First-principles data

With PW91, we obtain for FeLiS2 (#12) (+3% biaxial strain in the (001) plane) a maximum local spin moment of 0.900 μ_B. Calculations on perovskite rubidium manganese trifluoride (#221) with DFT (PBEsol) (remark: not the ground state) yield a maximum local spin moment of 4.463 μ_B. With PBE+U, we obtain for Mn3Eu2O5 (#71) a maximum local spin moment of 6.710 μ_B. Calculations on IrScCaSrO6 (#216) with DFT (PBEsol) (remark: doubtful) yield a maximum local spin moment of 0.049 μ_B.